First-principles data

r²SCAN run on HfZrSe4, sheet, +3% uniaxial strain along a shortest lattice vector finished: conduction band minimum below the vacuum level = 5.04 eV
EAM (force field) run on MgCoAu in Amm2 (remark: doubtful: it relaxed to a cell whose proportions differ from the given one's by over 8%) finished: frequency of the lowest Γ-point optical mode (negative values denote imaginary frequencies) = 76.28 1/cm